Calculated properties

compound	symmetry	system	theory	result
C	R-3m	2D form, 4-layer stack	rVV10	cleavage energy 0.45 J m⁻²
Na2KAsO4	I-42m	-	PBEsol0	theoretical widest DOS gap near the Fermi level E_F 6.189 eV; theoretical highest occupied to lowest unoccupied eigenvalue gap 6.189 eV